DFT results

K2B2S7 [#15], mobile holes (h⁺) by HSE06 + spin-orbit coupling => (S²σ/τ)_max at T = 300 K 5.9 ×10¹⁰ W/(m K² s), (S²σ/τ)_max at T = 600 K 9.8 ×10¹⁰ W/(m K² s), (S²σ/τ)_max at T = 900 K 12 ×10¹⁰ W/(m K² s)
Co2Pd [#164] by r2SCAN + spin-orbit coupling => Pd orbital moment for magnetization along the a axis 0.029 Bohr magnetons